DFT results

With r²SCAN, we obtain for the (010) surface of LiNb7O12 (P21/c) an ionization potential of 5.27 eV.
With r2SCAN+rVV10, we obtain for the (112) surface of (XeF₂)(IF₅) (I4/m) an ionization potential of 8.82 eV.
With r²SCAN, we obtain for the SrB₂S₄(010) surface (P2₁/c) an ionization potential of 5.89 eV.
With r2SCAN+rVV10, we obtain for the Mg₃TeSe₂(110) surface (Cmc2₁) an ionization potential of 6.43 eV.
Calculations on the PbCuF₆(010) surface (P1̄) with r2SCAN+U+rVV10 yield an ionization potential of 9.56 eV.
Calculations on the (100) surface of InAsS (P21/m) with r2SCAN+rVV10 yield an ionization potential of 4.57 eV.
With r²SCAN, we obtain for the Sr₃ZnON₂(110) surface (P4/mmm) an ionization potential of 2.92 eV.
With r²SCAN, we obtain for the (001) surface of CaWO₄ (calcium tungstate) (I4₁/a) an ionization potential of 7.87 eV.
Calculations on the (010) surface of Na2MoO4 (Fddd) with r²SCAN yield an ionization potential of 7.29 eV.
With r²SCAN, we obtain for the (111) surface of ZnAs (zinc monoarsenide) (Pbca) an ionization potential of 4.57 eV.
Calculations on the (110) surface of YAl26P27 (F-43m) with r²SCAN yield an ionization potential of 6.04 eV.
With r2SCAN+rVV10, we obtain for the yttrium hafnate pyrochlore(110) surface an ionization potential of 5.83 eV.
With r2SCAN+rVV10, we obtain for the (110) surface of SiO2 (C2/m) an ionization potential of 5.23 eV. When SiO2 (amorphous) is measured, the ionisation energy is 9.4 eV.
With r²SCAN, we obtain for the (111) surface of Mg2Si (Fm-3m) an ionization potential of 3.36 eV.
Calculations on the RbCuZrTe₃(101̄) surface (P2₁/m) with r2SCAN+rVV10 yield an ionization potential of 1.61 eV.
With r²SCAN, we obtain for the (010) surface of MnP4 (Cc) (no spin) an ionization potential of 5.11 eV.
Calculations on the (130) surface of Mg₃V₂O₈ (magnesium orthovanadate) (Cmce) with r²SCAN yield an ionization potential of 7.67 eV.
With r²SCAN, we obtain for the MgGa₂SnAs₄(102) surface (I4̄2m) an ionization potential of 5.18 eV.
Calculations on the (010) surface of Cu3NbO4 (Pnma) with r²SCAN yield an ionization potential of 5.20 eV.
With r²SCAN, we obtain for the GeSeS(100) surface (P2₁/c) an ionization potential of 6.36 eV.
With r2SCAN+rVV10, we obtain for the Ca₂Ga₂O₅(010) surface (Ima2) an ionization potential of 6.29 eV.
Calculations on the (010) surface of MgSbF5 (P21/c) with r²SCAN yield an ionization potential of 5.89 eV.
Calculations on the Mg₂In₂Te₅(0001) surface (P3̄m1) with r2SCAN+rVV10 yield an ionization potential of 4.92 eV.
Calculations on the B1 magnesium telluride(100) surface with r²SCAN yield an ionization potential of 5.17 eV.